DFT results

- gas-phase electron-impact dissociative ionization e + Ni(CO)2(OH2) → Ni(CO)(OH2)⁺ + CO + 2e: r²SCAN-D4//ωB97X-D3(BJ) (remark: not checked against measurements; the double hybrid and the other functionals disagree) E_th (thermochemical, 0 K) 8.81 eV
- gas-phase ion-pair dissociation e⁻ + NiO2 → NiO⁺ + O⁻ + e⁻: B2GP-PLYP-D3(BJ)//ωB97X-D3(BJ) (remark: not checked against measurements; a ground state's spin is unsure) E_th (thermochemical, 0 K) 10.22 eV
- gas-phase ion-pair dissociation e⁻ + InHFCl → InHF⁺ + Cl⁻ + e⁻: PBE0-D3(BJ)//ωB97X-D3(BJ) (remark: not checked against measurements) E_th (thermochemical, 0 K) 8.04 eV
- gas-phase dissociative electron attachment e⁻ + GaMe(OH2) → Ga(OH2) + CH3⁻: PBE0-D3(BJ)//ωB97X-D3(BJ) (remark: not checked against measurements) E_th (thermochemical, 0 K) 2.67 eV